When Ni₅Ir (Cm) is calculated with DFT-r2SCAN, the computed bandgap energy is 0.0 eV. We ran DFT-HSE06 on Au₂CaSr₂(101) surface (P4/mbm) (11.8-Å-thick slab) and found that its computed bandgap energy is 0.0 eV. When a slab cut parallel to the (100) plane of Al₄YMg (~9 Å thick ({11-20} of the parent hexagonal lattice), outermost Mg replaced by Cd) is calculated with HSEsol, the computed bandgap energy is 0.0 eV. We ran LDA (VWN) on Zn₂SbPI₂ (Pm) (remark: doubtful: the gap is so narrow that the bands may be crossed or inverted) and found that its computed bandgap energy is 0.0 eV.